{"compound": "Sb2PTe3", "space_group": "Cm", "system": "+1% uniaxial strain along [001], other dimensions held", "method": "rVV10", "energy relative to the unstrained cell [meV/atom]": 0.610, "uniaxial stress, positive in tension [GPa]": 0.530}